Computed values

isolated Mo adatom on Cu(111) with 25% Si in the top layer
functional: transition-state theory on PBEsol with r2SCAN+rVV10's prefactor
remark: not checked against measurements; functionals disagree on its spin; the added element's arrangement is assumed
rate per path of hopping in the easiest direction (25 °C): 20 s⁻¹
rate per path of hopping in the easiest direction (100 °C): 3400 s⁻¹
rate per path of hopping in the easiest direction (250 °C): 1.1e+06 s⁻¹
rate per path of hopping in the easiest direction (400 °C): 2.8e+07 s⁻¹

single Rh adatom on a pseudomorphic Rh monolayer on Ru(0001)
functional: transition-state theory on r2SCAN+rVV10
remark: not checked against measurements; the added element's arrangement is assumed
rate per path of hopping in the easiest direction (25 °C): 7.5e+09 s⁻¹
rate per path of hopping in the easiest direction (100 °C): 2.3e+10 s⁻¹
rate per path of hopping in the easiest direction (250 °C): 8.2e+10 s⁻¹

a single Mo adatom on W(110) under 3% of biaxial tension
functional: transition-state theory on RPBE with r2SCAN+rVV10's prefactor
remark: not checked against measurements
rate per path of hopping in the easiest direction (25 °C): 0.030 s⁻¹
rate per path of hopping in the easiest direction (100 °C): 18 s⁻¹
rate per path of hopping in the easiest direction (250 °C): 26000 s⁻¹
rate per path of hopping in the easiest direction (400 °C): 1.5e+06 s⁻¹